Q: What does DD-r2SCANH with spin-orbit coupling give for Ga2InP3 (Imm2)?
A: The E_g^dir − E_g (DD-r2SCANH) is 0.05 eV.

Q: What does r²SCAN give for the (100) surface of MgHgSnSiP4 (I-4)?
A: The surface energy σ is 0.89 J/m2.

Task: estimate the HSE result for O6Pb2SbY (C2/c).
Answer: magnetic moment per atom 0.00 μB per atom

Q: What does r2SCAN, of the electrons alone, at long wavelengths give for ordered ZnGe0.5Si0.5N2 (P21)?
A: The n_max − n_min is 0.026 and the index of refraction (n) is 2.261.

Q: What does G0W0 with the Bethe-Salpeter equation (from r2SCAN) give for benitoite-type BaO9Si3Ti?
A: The calculated G0W0+BSE optical gap is 4.55 eV, the lowest zero-momentum exciton energy E_X (G0W0/BSE) is 4.59 eV and the calculated excitonic binding energy entering the optical bandgap is 1.66 eV.

Q: What does r²SCAN give for CPbTi2 (P63/mmc)?
A: The magnetic moment per atom is 0.00 μB per atom.

Q: What does r2SCAN, quasi-harmonic to first order give for ordered HfGe0.25Si0.75 (P21/m)?
A: The mean α_L (r²SCAN, 300–1000 K) is 8.6 ×10⁻⁶ K⁻¹, the mode-averaged Grüneisen parameter at 300 K calculated with the r²SCAN functional is 1.67, the linear thermal expansion coefficient along the a axis at 300 K (r2SCAN) is 6.5 ×10⁻⁶ K⁻¹, the axial thermal expansivity along b at T = 300 K from r²SCAN is 8.6 ×10⁻⁶ K⁻¹ and the thermal expansion coefficient along the c axis at 300 K calculated with r2SCAN is 8.9 ×10⁻⁶ K⁻¹.

Q: What does harmonic phonons in HSE06 (as a correction to r2SCAN's) give for magnesium hafnate (MgHfO3) (R3c)?
A: The mean phonon wavenumber at the HSE06 level is 367 cm^-1, the harmonic ZPVE at the HSE06 level is 68.3 meV/atom, the HSE06 frequency of the lowest cell-doubling zone-boundary mode (imaginary modes shown as negative) is 97 cm^-1, the upper limit of the phonon spectrum calculated with HSE06 is 767 cm^-1, the rms vibrational amplitude of oxygen along a single axis at 0 K with the HSE06 hybrid functional is 0.0525 Å and the ⟨F⟩_O (HSE06) is 214 N/m.

Q: What does r²SCAN give for BaNb4O6 (P4/mmm)?
A: The λ_ep⟨(ħω)²⟩ in r²SCAN, including any correction for spin–orbit coupling is 352 meV², the ω_log (r2SCAN, with any SOC correction) is 29.5 meV and the superconducting thermodynamic critical field B_c at T = 0 K is 0 mT.

Q: What does Boltzmann equation in r2SCAN, with Cd's mass set to 24.3 give for ordered Cd0.125Zn0.875O (P3m1) (temperature: 300, mass of: Cd, mass: 24.3)?
A: The average lattice thermal conductivity at 300 K (BTE, r2SCAN) with the atomic mass of one element changed is 20.49 W/m-K, the lattice thermal conductivity along the most conductive direction at 300 K (BTE, r2SCAN, atomic mass of one element changed) is 22.36 W/m-K, the κ_lat along the lowest-conductivity axis (T = 300 K, BTE, r²SCAN, mass of one atomic species changed) is 19.55 W/m-K, the ratio of maximum to minimum directional lattice thermal conductivity at 300 K from the Boltzmann transport equation with r2SCAN and an altered atomic mass for one element is 1.14, the r2SCAN BTE isotope-pure κ_ph at T = 300 K, averaged over directions, with one element assigned a different mass is 21.94 W/m-K and the average frequency-normalised phonon broadening at 300 K from Boltzmann transport in r2SCAN with a modified mass for one element is 1.04 %.

Task: estimate the perturbation theory (r2SCAN) result for Ag2ZnSiO4 (Pc).
Answer: AMSET input high-frequency relative permittivity 4.0

Q: What does an optimally tuned hybrid (PBE-based) give for As2CaMg2 (P-3m1)?
A: The SR exact-exchange weight from optimal tuning is 30.6 % and the second central moment of the Wannier function used in the tuning procedure is 3.22 Å².

Q: What does r²SCAN give for Bi5O12Zr2 (C2/m)?
A: The enthalpy of formation is -1.94 eV per atom.

Task: estimate the r²SCAN result for MoO6V3 (R3).
Answer: enthalpy of formation -2.43 eV per atom

Task: estimate the derived from AMSET without the carriers' screening of phonons (r2SCAN's bands fitted to HSE06's, with spin-orbit coupling), and from the phonons' Boltzmann equation (r2SCAN+rVV10) result for Bi2OS2 (P4/nmm).
Answer: peak p-type ZT at 300 K with the calculated lattice thermal conductivity 0.145

Q: What does r2SCAN+rVV10 give for the (101) face of BrF3Ge (Cmc21)?
A: The surface energy σ is 0.11 J/m2.